a-InGaZnO4 cooled at a rate of 270 × 10¹² K/s, In atom (bonded to 5 O; 3.62 Å from the defect) at an O vacancy holding one H (charge -1; as H on metal; the missing O was bonded to 2 In, 1 Ga and 1 Zn; nearest metals In at 1.9 Å, Ga at 1.9 Å, Zn at 2.0 Å, In at 2.7 Å and Ga at 3.6 Å) by HSE06 on r2SCAN geometries (remark: such values missed their lab check, which had only other elements; a learned potential made the glass; it may ionize in a larger cell; metals trap two of the electrons, and in HSE06 such forms are almost never as stable as charge +1; the sign means little, as η is near 1) => indium-115 quadrupolar coupling C_Q 286 MHz
ceria (CeO2) [Fm-3m], In on Ce's site by r2SCAN with HSE06 band edges (remark: r2SCAN misplaces the host's 4f levels; may be too deep; the host's gap may be too narrow; the carriers probably lie mostly on the host's atoms; this method missed its lab check) => (2+/+) charge transition level above the VBM 0.83 eV, (2+/+) charge transition level below the CBM 2.80 eV, (+/-) charge transition level above the VBM 1.16 eV, (+/-) charge transition level below the CBM 2.46 eV
hexagonal AlTi2N [P6_3/mmc], neutral aluminum monovacancy (V_Al), Al chemical potential set to that of the pure element by r2SCAN+rVV10 on rescaled r2SCAN geometries (remark: not checked against measurements) => formation energy E_f 3.41 eV
substitutional N on an O site with added H near the amorphous Al2O3/amorphous InGaZnO4 interface, depth in a-InGaZnO4 = 2.7 Å, relative to interface 2 by HSE06 (remark: one site in one model; this method missed its lab check) => 14N isotropic hyperfine interaction at the main spin-bearing atom, charge state +1 28.2 MHz
the first intermediate in the aqueous cleavage of the Si-N bond of Si(NH2)2(OH)-NHSiH3 (a cluster model of silicon nitride) by water (helped by NH4⁺), 3 further explicit waters, etchant at 1 mol/L, associative path; at this point: adduct by B3LYP-D4/C-PCM => d(Si–N) for the bond to the leaving group 1.737 Å
aqueous cleavage of the Si-O bond of Si(CH3)2(OSi(CH3)3)-OSi(CH3)3 by acid hydrolysis with H3O⁺, reactants plus 3 explicit H2O, etchant conc. 1 M, direct non-adduct route by LC-ωPBE-D3(BJ)/SMD//B3LYP-D4 (remark: this method missed its lab check; the vibrations don't confirm a saddle; probably too high, as the hydronium must stay beside the bond) => Gibbs energy of the transition state relative to the separated reactants (Si-O forms, Si-O breaks and H transfer, 25 °C) 91.2 kJ/mol
a-SiO2 with a surface OH coverage of 4.1 per nm², reaction ethanedithiol → C2H5S2* + H* (by S-H scission, opening one of the surface's Si-O bonds; ethanedithiol = 1,2-ethanedithiol), surface cell area 1.45 nm² by ωB97M-V//r2SCAN+rVV10 (remark: not checked against measurements; one patch of a glass that a learned potential made; the slab has a lower form) => reaction energy to the adsorbed products, relative to the separated reactants -0.50 eV
aqueous [In(CH5N)(H2O)5]³⁺ ion, octahedral, singlet, ligand bound by 1 amine N; ligand, in any protonation state: methylamine by B3LYP-D4/C-PCM with no outer waters => length of the O–H bond to the most positive H atom 0.974 Å, E_ZPE 503.7 kJ/mol, CN(In) 6
polar orthorhombic (Pca21) HfO2 with Sc on 3.12% of the cation sites and Nb on 3.12% of the cation sites, stress-free, one quasi-random Hf30ScNbO64 cell by PBEsol (remark: not checked against measurements) => a-axis lattice parameter 5.224 Å, b lattice parameter 5.012 Å, cell length c 5.038 Å
baddeleyite-type HfO2, oxygen–oxygen defect pair (O_i–O_i), charge -1, spin 1/2, about C1 symmetry, nucleus: Hf with 8 O at 2.06 to 2.31 Å, 2.09 Å from the atom with the most spin by DD-PBE0 on HSE06 geometries (remark: this charge is never the stable one) => spin density integrated over the atom's Voronoi cell -0.015 electrons
amorphous phase of In-Ga-Zn-O with 5:1:3 cation stoichiometry, O atom (bonded to 3 In and 1 Zn; 3.24 Å from the defect) at an O vacancy holding one H (charge +1; as H on metal; the missing O was bonded to 3 In and 1 Zn; nearest metals Zn at 1.6 Å, In at 2.1 Å, In at 2.6 Å, Zn at 3.0 Å and In at 3.0 Å) by r2SCAN (remark: such values missed their lab check; a learned potential made the glass) => ¹⁷O quadrupole coupling C_Q (eQV_zz/h) -2.60 MHz, quadrupolar asymmetry parameter η_Q 0.16
periclase (MgO), migration of the carbon interstitial, path: the lowest for long-range travel, charge 0 by HSE06 (remark: not checked against measurements) => barrier height for migration 3.12 eV, volume of migration, defined as +∂E_m/∂p 0.7 Å3